Computed values

Compound	Space group	System	Method	Result	measured
3R-WSe₂	R3m	-	r2SCAN and r2SCAN+rVV10	total (electronic + ionic) dielectric constant 12	WSe2 (P63/mmc): static permittivity = 16 (in the basal plane)
CaB2C2	I4/mcm	holes	HSE06 + spin-orbit coupling	Seebeck coefficient (1e+18 cm⁻³ doping, 300 K) 560 μV/K; Seebeck coefficient (1e+19 cm⁻³ doping, 300 K) 363 μV/K; Seebeck coefficient (1e+20 cm⁻³ doping, 300 K) 178 μV/K; Seebeck coefficient (1e+21 cm⁻³ doping, 300 K) 64 μV/K	-